Computed values

| crystal | system | theory | remark | result |
|---|---|---|---|---|
| β-Si3N4(0001) with 6.0 NH2 and 6.0 NH per nm² | etch step (*N)2(*NH)SiF + HF(g) → (*N)2SiF2···*NH2 (HF adding across the Si-N back bond (to *NH)), 1.50 nm² cell | ωB97M-V//r2SCAN+rVV10 | r2SCAN+rVV10 missed its lab check on barriers | activation barrier relative to the adsorbed state 1.36 eV; transition-state energy vs. reactants at infinite separation 0.69 eV; reverse activation energy 0.44 eV |
| aqueous [Ce(C6H4O2)2(OH)(H2O)]²⁻ ion | roughly trigonal prismatic, doublet, ligand bound by 4 phenolic O; ligand, in any protonation state: catecholate | B3LYP-D4/C-PCM with no outer waters | - | highest ν_harm 3824 cm-1 |